Calculated properties

A Pt substitutional in C in Fd-3m (charge +1, spin 1/2, about C3v symmetry, nucleus: C with 4 C at 1.52 to 1.54 Å, 3.65 Å from the atom with the most spin, mean of 3 alike) was studied in DD-PBE0 on HSE06 geometries, where its isotropic ¹³C hyperfine coupling constant equals 7.03 MHz, its dipolar part of the ¹³C hyperfine interaction, (A∥ − A_iso)/2 equals 1.20 MHz and its Voronoi spin population of the atom equals 0.008 electrons.
The etch step (*NH)(*O)SiF2 + HCl(g) → (*NH)SiClF2 + *OH (HCl breaking the Si-O back bond; once the site has reacted with 1 HF) on amorphous Si2N2O with 1.7 NH2, 3.4 OH and 3.4 NH per nm² (at the Si that starts bonded to F at 1.58, F at 1.60, O at 1.62 and N at 1.68 Å, whose 1.62 Å bond breaks, 1.18 nm² cell) was studied in r2SCAN+rVV10 (remark: one patch of a glass that a learned potential made; one site of one small amorphous model; the surface is metastable, as it has a lower form), where its calculated HOMO–LUMO gap of the thin slab before the step, including surface states equals 4.40 eV.